Calculated properties

Crystal  Space group  Case  Functional  Remark  net magnetic moment of the simulation cell (spin only) [μ_B]  Maximum site-projected spin moment [μ_B]
Ga3Al4P6As  Cm  neutral Al vacancy (site 1 of 4), 28-atom cell  PBEsol  doubtful: the moment doesn't fit the electron count, so bands are partly filled on this k-mesh  0.700  0.147